Formula & System & Theory & Maximum force opposing ejection of the Al atom [eV/Å] & Vertical rise Δz of Al at maximum force [angstrom] & Polar angle of the outgoing velocity as the Al comes free [deg] & in-plane E$_k$ of the Al recoil as it escapes the surface [eV] & Substrate kinetic energy as the aluminum atom escapes from the surface [eV] & Largest displacement of any substrate atom when the aluminum atom breaks free of the surface [angstrom] \\
\hline
(111) surface of aluminum, initially bare, with 10.9 oxygen atoms added per square nanometer & recoil ejection of Al from the surface, kick along the outward normal to Al, 9 Al-Al and 3 Al-O bonds to the surface, 0.68 Å below the highest atom, 0.83 nm² cell at 0 K, one trajectory at 9.519 eV recoil & r²SCAN molecular dynamics & 4.57 & 1.97 & 0 & 0.00 & 1.34 & 0.91 \\